## Sr4Pb4S4TeSe3 [R3m, rhombohedral]
AM05 results
remark: doubtful: it includes the strain energy of another functional's geometry
energy of mixing from SrPbSSe and SrPbSTe in the R3m structure: 9.162 meV/atom